crystal; symmetry; case; theory; remark; result
Pt3Al; P4/mbm; Zn substituting for Al, 25% Zn; HSE06; -; density of states within about 0.4 eV of the Fermi level 0.457 states/eV per atom
Sn3GeS3Se5; P3m1; Cr_Sn defect (site 2 of 3), 1 in every 12 substituted; PBEsol; doubtful: the moment doesn't fit the electron count, so bands are partly filled on this k-mesh; computed gap between filled and empty levels 0.000 eV
triclinic W2La2O9; -; As_W defect (5-fold site), 1 in every 4 substituted; GAM; doubtful; computed widest gap near the Fermi level 1.792 eV
AlB2N3; P63/mcm; freestanding sheet, 5-layer; r2SCAN+rVV10; -; electron affinity 1.85 eV
ScIrGa; P-62m; (10-10) surface, 12.1 Å film; HSE06; -; density of states within about 0.2 eV of the Fermi level 0.557 states/eV per atom
(010) CuPdLa2 surface; Amm2; film 3.9 angstroms in thickness; PBEsol; -; surface energy 1.02 J/m²
Zn6Co6Mg; C2/m; -; LDA; -; "density of states within about 0.4 eV of the Fermi level 0.899 states/eV per atom; spin polarisation near the Fermi level -55.09 %; largest spin moment on one atom 1.265 μB"
stannite-type SnHgCu2S4; -; Pb_Sn defect, 1 in every 4 substituted; vdW-DF3-opt1; doubtful: it includes the strain energy of another functional's geometry; substitution energy 0.82 eV
VAgF6; C2/m; -; r2SCAN; doubtful: it includes the strain energy of another functional's geometry; formation energy -2.55 eV per atom
MnCo2Al; Fm-3m; Ni substituting for Co, 25% Ni; WC; -; "density of states within about 0.4 eV of the Fermi level 0.503 states/eV per atom; spin polarisation near the Fermi level 45.79 %; net spin moment of the cell 8.886 μB; largest spin moment on one atom 2.781 μB"
(010) Zn2MgS3 surface; Imm2; film 17.4 angstroms in thickness; r2SCAN; -; electron affinity 3.52 eV
(010) V3Ti5C2N2 surface; Cm; film 10.2 angstroms in thickness; PBEsol; -; "density of states within about 0.2 eV of the Fermi level 0.712 states/eV per atom; spin polarisation near the Fermi level 1.36 %"
HfAsP; P4/nmm; -; r2SCAN; -; "lattice constant a 3.620 Å; lattice constant c 7.989 Å; density 9.023 g/cm³; mean distance to the nearest neighbour 2.682 Å; shortest distance between two atoms 2.560 Å"
RuTaTi4; C2/m; -; MACE-MPA-0 (machine-learned potential); -; "shear modulus (Hill average) 51.22 GPa; Young's modulus (Hill average) 139.3 GPa; Poisson's ratio (Hill average) 0.360; longitudinal speed of sound in a polycrystal 5.392 km/s; transverse speed of sound in a polycrystal 2.519 km/s; elastic Debye temperature 333.5 K"
NbTa7C4; P3m1; V_Ta^{×} defect (site 2 of 7), supercell of 48 atoms; r2SCAN+D3(BJ)-ATM; -; computed gap between filled and empty levels 0.000 eV
PbHfSr2O6; P21/c; -; SevenNet-0+D3(BJ) (machine-learned potential); -; "shear modulus (Hill average) 65.09 GPa; Young's modulus (Hill average) 167.8 GPa; Poisson's ratio (Hill average) 0.289; longitudinal speed of sound in a polycrystal 5.355 km/s; transverse speed of sound in a polycrystal 2.918 km/s; elastic Debye temperature 399.5 K"
Al9Sc2Mg; P4/mmm; V_Sc^{×} defect, supercell of 48 atoms; HSE06; -; density of states within about 0.4 eV of the Fermi level 0.297 states/eV per atom
(100) W3Zr3N4 surface; C2; film 3.9 angstroms in thickness; HSE12s; -; work function 3.22 eV
La6NSe3S2; C2/m; V_La^{×} defect (site 2 of 2), supercell of 36 atoms; HSE06; -; density of states within about 0.4 eV of the Fermi level 0.314 states/eV per atom
Sr3ZnIn; Cmcm; (001) surface, 11.3 Å film; r2SCAN+D3(BJ)-ATM+SOC; doubtful: it includes the strain energy of another functional's geometry; surface energy 0.59 J/m²
SnGaBa2As; P-1; Sn_As^{×} defect, supercell of 30 atoms; r2SCAN; -; "mean outward shift of the defect site's first shell of neighbours 0.047 Å; largest shift of a host atom 0.251 Å"
MoTa4Si3C8; P3m1; V_C^{×} defect (site 1 of 8), 48-atom supercell, referenced to the pure elements; r2SCAN+SOC; -; formation energy 2.23 eV
(001) SnAu8 surface; I4/mmm; film 4.1 angstroms in thickness; PBEsol; -; density of states within about 0.2 eV of the Fermi level 0.355 states/eV per atom
Cu4Sn3Pb5; P-43m; -; PBEsol+D3; doubtful; density of states within about 0.4 eV of the Fermi level 0.578 states/eV per atom